Task: estimate the r²SCAN result for LiCaGa4 (space group P-6m2).
Answer: plasma frequency 4.70 eV, rms Fermi velocity 6.63 ×10⁵ m/s, resistivity times mean free path 15.8 ×10⁻¹⁶ Ω m², lowest plasma frequency 4.17 eV, highest plasma frequency 5.62 eV and resistivity times mean free path along best axis 11.8 ×10⁻¹⁶ Ω m²

Task: estimate the r²SCAN result for lithium europium oxide (Li2Eu5O8) (space group C2/m, no. 12).
Answer: plasma frequency 0.36 eV, rms Fermi velocity 0.23 ×10⁵ m/s, resistivity times mean free path 96.5 ×10⁻¹⁶ Ω m², lowest plasma frequency 0.25 eV, highest plasma frequency 0.48 eV and resistivity times mean free path along best axis 57.0 ×10⁻¹⁶ Ω m²

Q: What does r²SCAN give for nickel palladium telluride (NiPd3Te2) (space group Ibam, no. 72)?
A: The plasma frequency is 4.40 eV, the rms Fermi velocity is 4.61 ×10⁵ m/s, the resistivity times mean free path is 12.2 ×10⁻¹⁶ Ω m², the lowest plasma frequency is 3.34 eV, the highest plasma frequency is 5.14 eV and the resistivity times mean free path along best axis is 9.21 ×10⁻¹⁶ Ω m².

Q: What does r²SCAN give for the Hf-Pd-In compound HfPd5In4 (space group P4/mmm, no. 123)?
A: The plasma frequency is 5.24 eV, the rms Fermi velocity is 7.21 ×10⁵ m/s, the resistivity times mean free path is 13.7 ×10⁻¹⁶ Ω m², the lowest plasma frequency is 3.29 eV, the highest plasma frequency is 5.98 eV and the resistivity times mean free path along best axis is 11.0 ×10⁻¹⁶ Ω m².

Q: What does r²SCAN give for yttrium platinum germanide (Y2Pt3Ge) (space group R-3m, no. 166)?
A: The plasma frequency is 4.52 eV, the rms Fermi velocity is 6.58 ×10⁵ m/s, the resistivity times mean free path is 17.0 ×10⁻¹⁶ Ω m², the lowest plasma frequency is 3.44 eV, the highest plasma frequency is 6.13 eV and the resistivity times mean free path along best axis is 10.1 ×10⁻¹⁶ Ω m².

Task: estimate the r²SCAN result for the Pt-Cu-Zn compound PtCu2Zn (space group P4/mmm, no. 123).
Answer: plasma frequency 6.64 eV, rms Fermi velocity 10.7 ×10⁵ m/s, resistivity times mean free path 12.4 ×10⁻¹⁶ Ω m², lowest plasma frequency 4.89 eV, highest plasma frequency 7.36 eV and resistivity times mean free path along best axis 10.4 ×10⁻¹⁶ Ω m²

Task: estimate the r²SCAN result for Pd4GeAs (space group Pnma, no. 62).
Answer: plasma frequency 3.40 eV, rms Fermi velocity 4.57 ×10⁵ m/s, resistivity times mean free path 21.9 ×10⁻¹⁶ Ω m², lowest plasma frequency 3.19 eV, highest plasma frequency 3.58 eV and resistivity times mean free path along best axis 19.1 ×10⁻¹⁶ Ω m²

Q: What does r²SCAN give for Pd3CrO6 (space group Cmmm)?
A: The plasma frequency is 0.37 eV, the rms Fermi velocity is 1.09 ×10⁵ m/s, the resistivity times mean free path is 437 ×10⁻¹⁶ Ω m², the lowest plasma frequency is 0.29 eV, the highest plasma frequency is 0.46 eV and the resistivity times mean free path along best axis is 274 ×10⁻¹⁶ Ω m².

Task: estimate the r²SCAN result for Ca2Au5Ge2 (space group P4/mmm).
Answer: plasma frequency 5.52 eV, rms Fermi velocity 9.71 ×10⁵ m/s, resistivity times mean free path 16.2 ×10⁻¹⁶ Ω m², lowest plasma frequency 5.32 eV, highest plasma frequency 5.62 eV and resistivity times mean free path along best axis 15.5 ×10⁻¹⁶ Ω m²

Task: estimate the r²SCAN result for La4PtAl12 (space group Im-3m).
Answer: plasma frequency 2.87 eV, rms Fermi velocity 5.27 ×10⁵ m/s and resistivity times mean free path 34.0 ×10⁻¹⁶ Ω m²

Q: What does r²SCAN give for Nb6ZnIn (space group Cmmm)?
A: The plasma frequency is 4.24 eV, the rms Fermi velocity is 4.53 ×10⁵ m/s, the resistivity times mean free path is 13.2 ×10⁻¹⁶ Ω m², the lowest plasma frequency is 3.72 eV, the highest plasma frequency is 5.01 eV and the resistivity times mean free path along best axis is 9.57 ×10⁻¹⁶ Ω m².

Q: What does r²SCAN give for palladium oxide (Pd2O3) (space group C2/m, no. 12)?
A: The plasma frequency is 1.00 eV, the rms Fermi velocity is 1.66 ×10⁵ m/s, the resistivity times mean free path is 88.3 ×10⁻¹⁶ Ω m², the lowest plasma frequency is 0.70 eV, the highest plasma frequency is 1.35 eV and the resistivity times mean free path along best axis is 48.5 ×10⁻¹⁶ Ω m².

Q: What does r²SCAN give for the Sc-Ir-Al compound Sc2Ir3Al (space group Cmmm, no. 65)?
A: The plasma frequency is 2.05 eV, the rms Fermi velocity is 5.51 ×10⁵ m/s, the resistivity times mean free path is 70.5 ×10⁻¹⁶ Ω m², the lowest plasma frequency is 1.61 eV, the highest plasma frequency is 2.68 eV and the resistivity times mean free path along best axis is 44.6 ×10⁻¹⁶ Ω m².

Q: What does r²SCAN give for Sc3AsOS (space group P21/m, no. 11)?
A: The plasma frequency is 2.53 eV, the rms Fermi velocity is 3.23 ×10⁵ m/s, the resistivity times mean free path is 28.0 ×10⁻¹⁶ Ω m², the lowest plasma frequency is 1.17 eV, the highest plasma frequency is 3.07 eV and the resistivity times mean free path along best axis is 19.2 ×10⁻¹⁶ Ω m².

Q: What does r²SCAN give for the Ni-Ir-Pt compound Ni2IrPt (space group R-3m, no. 166)?
A: The plasma frequency is 5.93 eV, the rms Fermi velocity is 4.73 ×10⁵ m/s, the resistivity times mean free path is 7.47 ×10⁻¹⁶ Ω m², the lowest plasma frequency is 3.96 eV, the highest plasma frequency is 6.70 eV and the resistivity times mean free path along best axis is 6.07 ×10⁻¹⁶ Ω m².

Task: estimate the r²SCAN result for magnesium copper gold antimonide (Mg2CuAuSb2) (space group Pm, no. 6).
Answer: plasma frequency 1.56 eV, rms Fermi velocity 4.82 ×10⁵ m/s, resistivity times mean free path 104 ×10⁻¹⁶ Ω m², lowest plasma frequency 1.49 eV, highest plasma frequency 1.67 eV and resistivity times mean free path along best axis 91.2 ×10⁻¹⁶ Ω m²